CoIr$_{2}$Zn (space group P4mm, No. 99) | r2SCAN (remark: doubtful) | volume: 13 Å³ per atom
ZnNi2Br6 (space group P-31m) | DD-r2SCANH | net moment: 0.4 μB per atom
Rb$_{3}$CrS$_{4}$ (space group I$\bar{4}$3m, No. 217) | r2SCAN | density of states within about 0.2 eV of the Fermi level: 0.541 states/eV per atom | spin polarisation near the Fermi level: 100 % | largest spin moment on one atom: 1.177 μB
Ba2BiSbO6 (space group Cm) | TASK | median energy of the optical transitions: 7.548 eV
FeNi$_{5}$Al$_{2}$ (space group I4/mmm, No. 139) | PET-OMat-S (machine-learned potential) | elastic constant C44: 117.8 GPa | Poisson's ratio (Hill average): 0.303 | longitudinal speed of sound in a polycrystal: 6.024 km/s | transverse speed of sound in a polycrystal: 3.204 km/s | elastic Debye temperature: 472.9 K
TaMnAl$_{2}$ (space group P4/mmm, No. 123) | LDA | density of states within about 0.2 eV of the Fermi level: 0.592 states/eV per atom | spin polarisation near the Fermi level: -50.83 % | largest spin moment on one atom: 1.772 μB
ScTaPt$_{4}$Ga$_{2}$ (space group P$\bar{6}$m2, No. 187) | MS0 | density of states within about 0.2 eV of the Fermi level: 0.421 states/eV per atom
Ba$_{2}$Mg$_{2}$As$_{2}$O (space group I4/mmm, No. 139) | MACE-MPA-0 (machine-learned potential) | elastic constant C44: 20.29 GPa | Poisson's ratio (Hill average): 0.199 | longitudinal speed of sound in a polycrystal: 3.767 km/s | transverse speed of sound in a polycrystal: 2.308 km/s | elastic Debye temperature: 263.4 K
LaPtAl (space group C2/m, No. 12), with the lattice vectors of LaNiAl | HSE06 | density of states within about 0.2 eV of the Fermi level: 0.365 states/eV per atom
ordered Hf$_{0.5}$Zr$_{0.5}$O$_{2}$ (space group P$\bar{4}$m2, No. 115), (001)-plane biaxial strain: +1.2% | HSE06@PBE | calculated band gap: 6.1 eV
InGa$_{6}$P$_{3}$As$_{4}$ (space group R3m, No. 160), (0001)-plane biaxial strain: +2% | PBEsol | mean electron mass: 0.04 electron masses
ZnRh$_{7}$ (space group Fm$\bar{3}$m, No. 225) | HSE06 | energy of formation: -0.1 eV per atom